DFT results

Q: What does PW91 give for In2AlGaAs3Sb (space group Pmm2) (remark: doubtful: it includes the strain energy of another functional's geometry)?
A: The ΔH_mix relative to In2Ga2As3Sb (Pmm2) and In2Al2As3Sb (Pmm2) is -6.391 meV per atom.